First-principles data

We ran RPBE//r²SCAN+rVV10 on the etch step *IrF3 + *F → IrF4(g) (the Ir is an adatom, and takes F from the terrace) on Ir(111) with 1.0×10¹⁴ F/cm² on its terrace (1.02 nm² cell) (remark: not checked against measurements; a higher saddle may lie on the way; a structure isn't fully relaxed) and found that its kinetic barrier is 0.84 eV and its transition-state energy relative to the adsorbed products is 0.22 eV.

We ran r²SCAN on r²SCAN+rVV10 geometries on reacted PF5 (split into F4HOP (with OH from the slab, with no bond to the surface) and F (on Al)) on hydroxylated α-Al2O3(0001), with 15.3 bridging OH per nm² (coverage 0.73 per nm²) (remark: other products may be lower) and found that its adsorbate-induced vacuum level shift relative to the adsorbate-free surface is 0.85 eV.

When the gas-phase reaction Ir(Me-amd)(CO)2 → Ir(Me-amd)(CO) + CO (Me-amd: N,N'-dimethylacetamidinato) is calculated with r²SCAN-D4//PBE0-D3(BJ) (remark: not checked against measurements), the ΔH_diss(298 K) of the bond is 302.2 kJ mol⁻¹.

We ran rev-vdW-DF2//r²SCAN+rVV10 on the reaction [O]* + Mo(NMe2)4 → NMe2* + [O]Mo(NMe2)3 (Mo(NMe2)4 = tetrakis(dimethylamido)molybdenum) at a full inhibitor layer of acetic acid (bound by AcOH → C2H3O* + O* + ½ H2; 3.9 per nm²) on bare Mo(110) slab (1.54 nm² cell) (remark: not checked against measurements; from a constrained structure, not a true saddle; the true top may be higher) and found that its ETS relative to the separated reactants is 0.74 eV.

We ran r²SCAN+rVV10 on the etch step (*Si)2SiF2 + HCl(g) → (*Si)SiClF2 + *SiH (HCl breaking the Si-Si back bond; once the site has reacted with 1 F2) on Si(111):F (1 F per top Si) (1.15 nm² cell) (remark: this method missed its lab check on barriers; an adsorbed atom starts beneath the surface) and found that its intrinsic activation barrier (referenced to the adsorbed reactants) is 1.44 eV, its TS energy relative to isolated reactants is 1.28 eV and its overall activation barrier ΔE‡ (largest uphill difference between any state and a subsequent one) is 1.44 eV.

We ran r²SCAN on Ti at the coincidence interface of Ru(0001) with Si-terminated 3C-SiC(111) (substituting on the most open Ru site, one solute atom per 0.76 nm², matched at 4:3 surface cells, rotated by 30°, SiC strained by 1.4% and 1.4%) (remark: not checked against measurements; an idealized interface, with no sites tried inside the SiC) and found that its segregation energy from substitutional solution in bulk ruthenium (negative when the solute is bound) is -0.95 eV.

When *AlH₃F → *AlH₃ + *F over W(110) is calculated with harmonic transition-state theory on RPBE//rev-vdW-DF2, the decadic logarithm of the forward rate coefficient in s⁻¹ at 200 °C is 0.4, the decadic logarithm of the forward rate coefficient in s⁻¹ at 300 °C is 2.6, the decadic logarithm of the forward rate coefficient in s⁻¹ at 400 °C is 4.1 and the log10 of the reverse rate coefficient in s⁻¹ per surface site at 300 °C, for unit coverages of the reacting species is 11.5.

When the gas-phase reaction CoCp2 + H2 → CoCpH + CpH is calculated with transition-state theory on ωB97M(2)//PBE0-D3(BJ) (remark: not checked against measurements; the saddle lies below the separated products; far from the other functionals; a ground state's spin is unsure; the products need a change of spin; oxidative addition wasn't searched), the log10 of the reaction frequency per molecule (s⁻¹) in 100 Pa of co-reactant at 200 °C is -20.6, the log10 of the reaction frequency per molecule (s⁻¹) in 100 Pa of co-reactant at 300 °C is -15.2 and the log10 of the reaction frequency per molecule (s⁻¹) in 100 Pa of co-reactant at 400 °C is -11.3.